{"compound": "tetragonal tungsten disilicide", "space_group": "I4/mmm", "system": "-1.5% (100) biaxial strain", "method": "PET-OMat-S (machine-learned potential)", "lowest optical phonon at the zone centre (negative if imaginary) [cm⁻¹]": 259.9}
{"compound": "YNbN2S", "space_group": "P-6m2", "system": "+1% uniaxial strain parallel to [0001]", "method": "DFT (PBEsol)", "lowest optical phonon at the zone centre (negative if imaginary) [cm⁻¹]": 71.06}
{"compound": "LiBiNb2O6", "space_group": "P4/mmm", "method": "DFT (PBE)", "lowest optical phonon at the zone centre (negative if imaginary) [cm⁻¹]": -194.2}
{"compound": "Zr2CN", "space_group": "P-3m1", "method": "PET-MAD-S 1.6 (machine-learned potential)", "lowest optical phonon at the zone centre (negative if imaginary) [cm⁻¹]": 169.5}
{"compound": "gallium selenide", "system": "isolated sheet", "method": "r2SCAN meta-GGA", "lowest optical phonon at the zone centre (negative if imaginary) [cm⁻¹]": 58.49}
{"compound": "Mg2TiSiO6", "space_group": "R3", "method": "rigid-ion Morse (force field)", "lowest optical phonon at the zone centre (negative if imaginary) [cm⁻¹]": 200.6}
{"compound": "AgSbI4", "space_group": "P3m1", "method": "PBE+D3(BJ)", "lowest optical phonon at the zone centre (negative if imaginary) [cm⁻¹]": 14.86}
{"compound": "VAlB4", "space_group": "Pmmm", "method": "MACE-MPA-0 (machine-learned potential)", "lowest optical phonon at the zone centre (negative if imaginary) [cm⁻¹]": 158.6}
{"compound": "FePtMn6", "space_group": "Cmcm", "method": "PET-OMat-S (machine-learned potential)", "lowest optical phonon at the zone centre (negative if imaginary) [cm⁻¹]": 105.7}
{"compound": "TaRhCo2", "space_group": "P4/mmm", "method": "DFT (PBEsol)", "lowest optical phonon at the zone centre (negative if imaginary) [cm⁻¹]": 139.5}
{"compound": "HgZnSe2", "space_group": "R3m", "system": "+1% biaxial strain in the (0001) plane", "method": "PET-OMat-S (machine-learned potential)", "lowest optical phonon at the zone centre (negative if imaginary) [cm⁻¹]": 34.26}
{"compound": "InGaSSe", "system": "isolated sheet, +1.5% in-plane biaxial strain", "method": "SevenNet-0 (machine-learned potential)", "lowest optical phonon at the zone centre (negative if imaginary) [cm⁻¹]": 34.66}
{"compound": "Sr2PdO3", "space_group": "Immm", "method": "WC", "lowest optical phonon at the zone centre (negative if imaginary) [cm⁻¹]": -132.4}
{"compound": "In2SeS", "system": "sheet, +1% biaxial strain in its plane", "method": "DFT (PBE)", "lowest optical phonon at the zone centre (negative if imaginary) [cm⁻¹]": 39.75}
{"compound": "InGa2P2As", "space_group": "P3m1", "system": "at 6 GPa", "method": "DFT (PBEsol)", "lowest optical phonon at the zone centre (negative if imaginary) [cm⁻¹]": 36.61}
{"compound": "Rb2SnO2", "space_group": "P2_12_12_1", "system": "(001) biaxial strain, ε_∥ = -1.5%, ε_⊥ = 0", "method": "DFT (PBE)", "lowest optical phonon at the zone centre (negative if imaginary) [cm⁻¹]": 29.31}